+2 charge state of the peroxide created when holes self-trap in an amorphous InGaZnO4 model cooled at 3 K/ps, charge +2, as a peroxide ion, with O bonded to Ga at 1.99 Å, Zn at 2.00 Å, and O bonded to Ga at 1.87 Å, In at 2.18 Å
functional: r2SCAN
remark: a learned potential made the glass; the holes would rather be in the valence band
oxygen–oxygen bond length: 1.480 Å
harmonic wavenumber of the highest localised defect vibration (host immobilised): 854 cm⁻¹
mean q_Bader of that O: -0.70 e